Computed values

With DFT (r2SCAN), we obtain for MoN2 [P-6m2] a magnetic moment of 0.00 μ_B/atom.

With r2SCAN+rVV10, we obtain for MgZnS2 [P-4m2] a magnetic moment of 0.00 μ_B/atom.

With r2SCAN+rVV10, we obtain for orthorhombic BaPtSn₃ [Cmmm, orthorhombic] a magnetic moment of 0.00 μ_B/atom.

With vdW-DF-cx, we obtain for monoclinic Hf₈NbTe₇Se₃₂ [C2/m, monoclinic] (remark: the magnetic order is undecided) a magnetic moment of 0.02 μ_B/atom.

With DFT (r2SCAN), we obtain for TaRu5 [P-62m] a magnetic moment of 0.00 μ_B/atom.

With DFT (r2SCAN), we obtain for monoclinic HgCdO₂ [C2/m, monoclinic] a magnetic moment of 0.00 μ_B/atom.

With r2SCAN+rVV10, we obtain for Cd2GeSe4 [I-4] a magnetic moment of 0.00 μ_B/atom.

With DFT (r2SCAN), we obtain for cubic W₂Ni₂₁B₆ [Fm-3m, cubic] a magnetic moment of 0.00 μ_B/atom.

With HSE06+D3, we obtain for trigonal CdSb₄Te₇ [P-3m1, trigonal] a magnetic moment of 0.00 μ_B/atom.

Calculations on orthorhombic Ba₄In₆O₁₃ [Iba2, orthorhombic] with DFT (r2SCAN) yield a magnetic moment of 0.00 μ_B/atom.

With hybrid DFT (HSE06), we obtain for monoclinic La₁₆Mo₇TeO₄₈ [Cm, monoclinic] a magnetic moment of 0.00 μ_B/atom.

Calculations on FeNiSb4 [P2/m] with DFT (r2SCAN) yield a magnetic moment of 0.00 μ_B/atom.

Calculations on monoclinic Li₂Ta₃N₅ [C2/m, monoclinic] with DFT (r2SCAN) yield a magnetic moment of 0.00 μ_B/atom.

Calculations on orthorhombic CuS with DFT (r2SCAN) yield a magnetic moment of 0.00 μ_B/atom.

With r2SCAN+rVV10, we obtain for trigonal NaZr₃Te₆ [P-31m, trigonal] a magnetic moment of 0.00 μ_B/atom.

Calculations on orthorhombic TaV₂C [Cmcm, orthorhombic] with DFT (r2SCAN) yield a magnetic moment of 0.00 μ_B/atom.

Calculations on monoclinic Cu₂HgSnTe₃Se [Cm, monoclinic] with r2SCAN+rVV10 yield a magnetic moment of 0.00 μ_B/atom.

With DFT (r2SCAN), we obtain for orthorhombic LiSrSb [Pnma, orthorhombic] a magnetic moment of 0.00 μ_B/atom.

Calculations on tetragonal RbCaBi [P4/nmm, tetragonal] with r2SCAN+rVV10 yield a magnetic moment of 0.00 μ_B/atom.

With DFT (r2SCAN), we obtain for tetragonal Pd₅ZnS [P4/mmm, tetragonal] a magnetic moment of 0.00 μ_B/atom.

Calculations on rhombohedral Sc₄SbS₃ [R-3m, rhombohedral] with r2SCAN+rVV10 yield a magnetic moment of 0.00 μ_B/atom.

Calculations on trigonal TiTeSe [P3m1, trigonal] with optB86b-vdW yield a magnetic moment of 0.00 μ_B/atom.

With DFT (r2SCAN), we obtain for monoclinic Ag₂HgSnSeS₃ [Cm, monoclinic] a magnetic moment of 0.00 μ_B/atom.

With r2SCAN+U, we obtain for rhombohedral CuFeO₃ [R-3, rhombohedral] a magnetic moment of 0.60 μ_B/atom.